Task: estimate the PET-MAD-S 1.6 (machine-learned potential) result for ZnHgB₄C₂Si₂ (Pm, no. 6) (remark: doubtful: the cell and its end members may not have kept one structure).
Answer: formation energy referenced to the Pmn21 phases of HgB₂CSi and ZnB₂CSi 2.976 meV/atom